Simulation summary

[r2SCAN, with independent particles] HfTaC2 (R-3m): film's extinction coefficient k at 193 nm = 2.05, film's refractive index n at 193 nm = 2.24, thickness for an optical density of 3 at 193 nm = 51 nm